crystal	case	functional	remark	result
zero-bias junction of w-Ga0.67Sc0.33N(0001) with Ti-terminated TiN(111) on both sides	monodomain ordered-alloy slab of 8 cation planes, minority cations forming zigzag chains, NaCl-structure TiN strained to be commensurate with the slab	PBEsol with a finer k-mesh on r²SCAN+rVV10 geometries	the same calculation in r2SCAN+rVV10 missed its lab check; an interface reacted; includes any change in the interface's bonding	change in the interfacial barrier E_C − E_F on ferroelectric switching (P away from minus toward the electrode) 0.67 eV
ferroelectric Pca2_1 HfO2(001) film sandwiched between Ti-terminated TiN(111) electrodes under short-circuit conditions	8 cation monolayers, rocksalt TiN epitaxially strained to the ferroelectric, atomically sharp interfaces, monodomain, P referenced to the Fm-3m fluorite phase	TASK on r²SCAN+rVV10 geometries	the same calculation in r2SCAN+rVV10 missed its lab check; includes any change in the interface's bonding	change in the interfacial barrier E_C − E_F on ferroelectric switching (P away from minus toward the electrode) 0.02 eV
a shorted capacitor of wurtzite AlN (0001) between O-ended RuO2(100) electrodes	8 cation planes thick, rutile RuO2 strained to fit the film, single domain	TASK on r²SCAN+rVV10 geometries	the same calculation in r2SCAN+rVV10 missed its lab check; an electrode reconstructed; an interface reacted; includes any change in the interface's bonding	change in the interfacial barrier E_C − E_F on ferroelectric switching (P away from minus toward the electrode) 1.65 eV
SrRuO3/t-PbTiO3 (P4mm)/SrRuO3 (001) junction with SrO-terminated electrodes at zero bias (short circuit)	17 cation planes thick, ending in TiO2, cubic perovskite SrRuO3 strained to fit the film, abrupt single-domain model, with Zr in place of all the outermost cations at its top interface, at the top electrode	spin-polarized r²SCAN+rVV10 on geometries relaxed without spin	the same calculation in r2SCAN+rVV10 missed its lab check; sensitive to spin; a band edge is near the Fermi level in r2SCAN+rVV10, so carriers may spill into the film; carriers spilled into the film in r2SCAN+rVV10, so barriers and fields reflect a pinned band edge, not the interface; includes any change in the interface's bonding	change in the interfacial barrier E_C − E_F on ferroelectric switching (P away from minus toward the electrode) 0.60 eV
SrMoO3/t-PbZr0.5Ti0.5O3 (P4mm)/SrMoO3 (001) junction with MoO2-terminated electrodes at zero bias (short circuit)	17 cation planes thick, ending in PbO, ordered alloy, cubic perovskite SrMoO3 strained to fit the film, abrupt single-domain model	r²SCAN+rVV10	this method missed its lab check; sensitive to spin; carriers spilled into the film in r2SCAN+rVV10, so barriers and fields reflect a pinned band edge, not the interface; includes any change in the interface's bonding	change in the interfacial barrier E_C − E_F on ferroelectric switching (P away from minus toward the electrode) 1.24 eV; thick-film-scaled ΔΦ_B for electrons (P away from electrode − P toward electrode) 1.41 eV; screening length λ_eff 0.074 angstrom
a shorted capacitor of wurtzite Al0.67Sc0.33N (0001) between Ta(111) electrodes	8 cation planes thick, ordered alloy with zigzag chains of the rarer cation, bcc Ta strained to fit the film, single domain	LDA on r²SCAN+rVV10 geometries	the same calculation in r2SCAN+rVV10 missed its lab check; the electrode is strained by up to 5.3%; an electrode reconstructed; an interface reacted; includes any change in the interface's bonding	change in the interfacial barrier E_C − E_F on ferroelectric switching (P away from minus toward the electrode) 0.45 eV
short-circuited Ru(0001)/Hf0.5Zr0.5O2(111)/Ru(0001) capacitor with a polar Pca2_1 film	6 cation planes thick, ordered alloy, hcp Ru strained to fit the film, abrupt single-domain model, polarization counted from cubic fluorite, with 1/2 O removed for each outermost cation at its top interface, at the top electrode	r²SCAN+rVV10	this method missed its lab check; includes any change in the interface's bonding	change in the interfacial barrier E_C − E_F on ferroelectric switching (P away from minus toward the electrode) 0.03 eV; thick-film-scaled ΔΦ_B for electrons (P away from electrode − P toward electrode) 0.03 eV; screening length λ_eff 0.005 angstrom
FE Hf0.5Zr0.5O2(001) (Pca2_1) between Si-terminated CoSi2(001) plates with no voltage across them	single-domain ordered alloy with 6 cation layers, abrupt contacts to fluorite-type CoSi2 strained to the film's lattice, zero of polarization at cubic fluorite	LDA on r²SCAN+rVV10 geometries	the same calculation in r2SCAN+rVV10 missed its lab check; the electrode is strained by up to 5.1%; the film is so thin that its interfaces distort its middle; includes any change in the interface's bonding	change in the interfacial barrier E_C − E_F on ferroelectric switching (P away from minus toward the electrode) 0.05 eV
short-circuited metal-ferroelectric-metal stack of orthorhombic Pca2_1 Hf0.5Zr0.5O2(001) with SrO-terminated SrVO3(001) on both sides	8 cation planes thick, ordered alloy, cubic perovskite SrVO3 strained to fit the film, abrupt single-domain model, polarization counted from cubic fluorite	PBEsol with a finer k-mesh on r²SCAN+rVV10 geometries	the same calculation in r2SCAN+rVV10 missed its lab check; the electrode is strained by up to 6.8%; sensitive to spin; includes any change in the interface's bonding	change in the interfacial barrier E_C − E_F on ferroelectric switching (P away from minus toward the electrode) -0.37 eV
short-circuited NiAl(110)/wurtzite GaN(0001)/NiAl(110) capacitor	8-cation-plane slab, NiAl in the CsCl structure epitaxially strained to the slab, atomically abrupt contacts, no domain walls	PBEsol on r²SCAN+rVV10 geometries	the same calculation in r2SCAN+rVV10 missed its lab check; a band edge is near the Fermi level in r2SCAN+rVV10, so carriers may spill into the film; includes any change in the interface's bonding	change in the interfacial barrier E_C − E_F on ferroelectric switching (P away from minus toward the electrode) -0.76 eV
wurtzite-phase AlN(0001) capacitor with SrO-terminated SrVO3(001) top and bottom electrodes shorted together	8 cation planes thick, cubic perovskite SrVO3 strained to fit the film, single domain	PBEsol on r²SCAN+rVV10 geometries	the same calculation in r2SCAN+rVV10 missed its lab check; an electrode reconstructed; an interface reacted; sensitive to spin; a band edge is near the Fermi level in r2SCAN+rVV10, so carriers may spill into the film; includes any change in the interface's bonding	change in the interfacial barrier E_C − E_F on ferroelectric switching (P away from minus toward the electrode) 3.99 eV
a shorted capacitor of wurtzite AlN (0001) between SrO-ended SrMoO3(001) electrodes	8 cation planes thick, cubic perovskite SrMoO3 strained to fit the film, single domain	spin-polarized r²SCAN+rVV10 on geometries relaxed without spin	the same calculation in r2SCAN+rVV10 missed its lab check; an electrode reconstructed; an interface reacted; sensitive to spin; includes any change in the interface's bonding	change in the interfacial barrier E_C − E_F on ferroelectric switching (P away from minus toward the electrode) 4.06 eV
shorted MIM capacitor with a wurtzite Al0.67Sc0.33N(0001) dielectric and Al(111) electrodes	8 cation planes thick, ordered alloy with zigzag chains of the rarer cation, fcc Al strained to fit the film, abrupt single-domain model, with 1/3 H added for each outermost cation at its top interface, at the bottom electrode	PBEsol on r²SCAN+rVV10 geometries	the same calculation in r2SCAN+rVV10 missed its lab check; an electrode reconstructed; includes any change in the interface's bonding	change in the interfacial barrier E_C − E_F on ferroelectric switching (P away from minus toward the electrode) -0.30 eV
short-circuited Mo(110)/Hf0.5Zr0.5O2(001)/Mo(110) capacitor with a polar Pca2_1 film	8 cation planes thick, ordered alloy, bcc Mo strained to fit the film, abrupt single-domain model, polarization counted from cubic fluorite, with W in place of all the outermost cations and 1 O added for each outermost cation at its top interface, at the bottom electrode	LDA on r²SCAN+rVV10 geometries	the same calculation in r2SCAN+rVV10 missed its lab check; includes any change in the interface's bonding	change in the interfacial barrier E_C − E_F on ferroelectric switching (P away from minus toward the electrode) 0.18 eV
zero-bias junction of w-Al0.67Sc0.33N(0001) with Ti-terminated TiN(111) on both sides	thickness = 6 cation planes, lower-concentration cation in ordered zigzag chains, misfit strain applied to the rock-salt TiN electrodes, abrupt interfaces and a single domain assumed	PBEsol with a finer k-mesh on r²SCAN+rVV10 geometries	the same calculation in r2SCAN+rVV10 missed its lab check; the electrode is strained by up to 5.6%; the film is so thin that its interfaces distort its middle; a band edge may be pinned at the Fermi level; includes any change in the interface's bonding	change in the interfacial barrier E_C − E_F on ferroelectric switching (P away from minus toward the electrode) -1.28 eV
zero-bias junction of w-AlN(0001) with Ti-terminated TiN(111) on both sides	film: 12 cation layers, single domain, electrodes: cubic (B1) TiN strained to film, interfaces: abrupt	TASK on r²SCAN+rVV10 geometries	the same calculation in r2SCAN+rVV10 missed its lab check; sensitive to spin; includes any change in the interface's bonding	change in the interfacial barrier E_C − E_F on ferroelectric switching (P away from minus toward the electrode) -0.53 eV
metal-ferroelectric-metal stack of (001)-oriented P4mm PbTiO3 and Pt(001) electrodes at zero bias	21 cation planes thick, ending in PbO, fcc Pt strained to fit the film, abrupt single-domain model	PBEsol on r²SCAN+rVV10 geometries	the same calculation in r2SCAN+rVV10 missed its lab check; includes any change in the interface's bonding	change in the interfacial barrier E_C − E_F on ferroelectric switching (P away from minus toward the electrode) 0.31 eV
shorted MIM capacitor with a wurtzite Al0.67Sc0.33N(0001) dielectric and Pt(111) electrodes	thickness 16 cation planes, cation-ordered alloy (zigzag chains of the less abundant cation), fcc-Pt strained in plane to the ferroelectric, atomically sharp interfaces, monodomain	PBEsol with a finer k-mesh on r²SCAN+rVV10 geometries	the same calculation in r2SCAN+rVV10 missed its lab check; includes any change in the interface's bonding	change in the interfacial barrier E_C − E_F on ferroelectric switching (P away from minus toward the electrode) -0.30 eV
slab of hexagonal wurtzite AlN(0001) in contact on both sides with the B-terminated surface of short-circuited TiB2(0001) electrodes	8-cation-plane slab, TiB2 in the AlB2 structure epitaxially strained to the slab, atomically abrupt contacts, no domain walls	PBEsol on r²SCAN+rVV10 geometries	the same calculation in r2SCAN+rVV10 missed its lab check; includes any change in the interface's bonding	change in the interfacial barrier E_C − E_F on ferroelectric switching (P away from minus toward the electrode) -1.19 eV
a shorted capacitor of polar (Pca21) HfO2 (001) between N-ended ZrN(111) electrodes	8 cation planes thick, rock-salt ZrN strained to fit the film, abrupt single-domain model, polarization counted from cubic fluorite	PBEsol on r²SCAN+rVV10 geometries	the same calculation in r2SCAN+rVV10 missed its lab check; the electrode is strained by up to 6.9%; an electrode reconstructed; includes any change in the interface's bonding	change in the interfacial barrier E_C − E_F on ferroelectric switching (P away from minus toward the electrode) -1.12 eV
short-circuited W(110)/Hf0.5Zr0.5O2(001)/W(110) capacitor with a polar Pca2_1 film	8 cation planes thick, ordered alloy, bcc W strained to fit the film, abrupt single-domain model, polarization counted from cubic fluorite, with 1/2 F added for each outermost cation at its top interface, at the bottom electrode	r²SCAN+rVV10	this method missed its lab check; includes any change in the interface's bonding	change in the interfacial barrier E_C − E_F on ferroelectric switching (P away from minus toward the electrode) -0.19 eV; thick-film-scaled ΔΦ_B for electrons (P away from electrode − P toward electrode) -0.17 eV; screening length λ_eff -0.014 angstrom
zero-bias junction of w-Al0.75Sc0.25N(0001) with N-terminated TaN(111) on both sides	thickness = 8 cation planes, lower-concentration cation in ordered zigzag chains, misfit strain applied to the rock-salt TaN electrodes, abrupt interfaces and a single domain assumed	RPBE on r²SCAN+rVV10 geometries	the same calculation in r2SCAN+rVV10 missed its lab check; an electrode reconstructed; includes any change in the interface's bonding	change in the interfacial barrier E_C − E_F on ferroelectric switching (P away from minus toward the electrode) -0.39 eV
polar o-phase (Pca21) ZrO2(001) with WSi2(110) top and bottom contacts shorted together	8 cation planes thick, tetragonal WSi2 strained to fit the film, abrupt single-domain model, polarization counted from cubic fluorite	LDA on r²SCAN+rVV10 geometries	the same calculation in r2SCAN+rVV10 missed its lab check; the electrode is strained by up to 7.2%; includes any change in the interface's bonding	change in the interfacial barrier E_C − E_F on ferroelectric switching (P away from minus toward the electrode) -0.62 eV
polar o-phase (Pca21) ZrO2(001) with RuAl(110) top and bottom contacts shorted together	film: 8 cation layers, single domain, electrodes: CsCl-type RuAl strained to film, interfaces: abrupt, polarization reference: cubic fluorite	spin-polarized r²SCAN+rVV10 on geometries relaxed without spin	the same calculation in r2SCAN+rVV10 missed its lab check; includes any change in the interface's bonding	change in the interfacial barrier E_C − E_F on ferroelectric switching (P away from minus toward the electrode) -0.19 eV
FE HfO2(111) (Pca2_1) between Si-terminated CoSi2(111) plates with no voltage across them	6-cation-plane slab, CoSi2 in the fluorite structure epitaxially strained to the slab, atomically abrupt contacts, no domain walls, zero of polarization at cubic fluorite	PBEsol with a finer k-mesh on r²SCAN+rVV10 geometries	the same calculation in r2SCAN+rVV10 missed its lab check; the electrode is strained by up to 5.3%; includes any change in the interface's bonding	change in the interfacial barrier E_C − E_F on ferroelectric switching (P away from minus toward the electrode) -0.26 eV
short-circuited CoSi2(110)/wurtzite AlN(0001)/CoSi2(110) capacitor	8-cation-layer film, CaF2-type CoSi2 strained to the film lattice, abrupt monodomain model	PBEsol on r²SCAN+rVV10 geometries	the same calculation in r2SCAN+rVV10 missed its lab check; includes any change in the interface's bonding	change in the interfacial barrier E_C − E_F on ferroelectric switching (P away from minus toward the electrode) -1.02 eV
metal-ferroelectric-metal stack of (001)-oriented P4mm BaTiO3 and Pt(001) electrodes at zero bias	single-domain BaO-terminated slab at -2% biaxial misfit strain, 17 cation layers thick, fcc Pt constrained to the slab's in-plane lattice, abrupt contacts	TASK on r²SCAN+rVV10 geometries	the same calculation in r2SCAN+rVV10 missed its lab check; includes any change in the interface's bonding	change in the interfacial barrier E_C − E_F on ferroelectric switching (P away from minus toward the electrode) -0.49 eV
polar orthorhombic Hf0.5Zr0.5O2(111) thin film (space group Pca2_1) with vanadium (111) top and bottom electrodes shorted together	6 cation monolayers, no alloy disorder, single-domain state, abrupt contacts to bcc V strained onto the film, P defined relative to centrosymmetric cubic fluorite	PBEsol with a finer k-mesh on r²SCAN+rVV10 geometries	the same calculation in r2SCAN+rVV10 missed its lab check; an electrode reconstructed; includes any change in the interface's bonding	change in the interfacial barrier E_C − E_F on ferroelectric switching (P away from minus toward the electrode) -0.17 eV
polar o-phase (Pca21) ZrO2(001) with CoAl(110) top and bottom contacts shorted together	film: 8 cation layers, single domain, electrodes: CsCl-type CoAl strained to film, interfaces: abrupt, polarization reference: cubic fluorite	spin-polarized r²SCAN+rVV10 on geometries relaxed without spin	the same calculation in r2SCAN+rVV10 missed its lab check; the electrode is strained by up to 6.5%; sensitive to spin; includes any change in the interface's bonding	change in the interfacial barrier E_C − E_F on ferroelectric switching (P away from minus toward the electrode) -0.88 eV
short-circuited metal-ferroelectric-metal stack of orthorhombic Pca2_1 ZrO2(001) with VO2-terminated SrVO3(001) on both sides	8 cation planes thick, cubic perovskite SrVO3 strained to fit the film, abrupt single-domain model, polarization counted from cubic fluorite	spin-polarized r²SCAN+rVV10 on geometries relaxed without spin	the same calculation in r2SCAN+rVV10 missed its lab check; the electrode is strained by up to 6.3%; an electrode reconstructed; sensitive to spin; includes any change in the interface's bonding	change in the interfacial barrier E_C − E_F on ferroelectric switching (P away from minus toward the electrode) -0.83 eV
SrRuO3/t-BaTiO3 (P4mm)/SrRuO3 (001) junction with RuO2-terminated electrodes at zero bias (short circuit)	17 cation planes thick, ending in BaO, cubic perovskite SrRuO3 strained to fit the film, abrupt single-domain model, with Sr in place of all the outermost cations at its top interface, at the top electrode	r²SCAN+rVV10	this method missed its lab check; sensitive to spin; includes any change in the interface's bonding	change in the interfacial barrier E_C − E_F on ferroelectric switching (P away from minus toward the electrode) 0.80 eV; thick-film-scaled ΔΦ_B for electrons (P away from electrode − P toward electrode) 1.40 eV; screening length λ_eff 0.180 angstrom
VN(001)/P4mm-PbTiO3(001)/VN(001) capacitor under short-circuit boundary conditions	17 cation planes thick, ending in PbO, rock-salt VN strained to fit the film, abrupt single-domain model	r²SCAN+rVV10	this method missed its lab check; the electrode is strained by up to 5.3%; carriers spilled into the film in r2SCAN+rVV10, so barriers and fields reflect a pinned band edge, not the interface; includes any change in the interface's bonding	change in the interfacial barrier E_C − E_F on ferroelectric switching (P away from minus toward the electrode) -0.07 eV; thick-film-scaled ΔΦ_B for electrons (P away from electrode − P toward electrode) -0.07 eV; screening length λ_eff -0.003 angstrom